Computed values

crystal, case, theory, remark, core-level Al 2p3/2 binding-energy shift (relative to the substrate's own line) [eV]
amorphous Al2O3 with 7.2 OH per nm², "surface Al atom (bonded to 5 O, and to N of the adsorbate; 1.8 Å below the adsorbate-free surface's top heavy atom) beside intact adsorbed Mo(NMe2)4, coverage 0.90 per nm²", HSE06 ΔSCF on r²SCAN+rVV10 geometries, "its lab check passed, but had no case like this; one small patch, and a learned potential made the glass; the surface is metastable, as it has a lower form; at best metastable, as a reacted form is lower", 0.28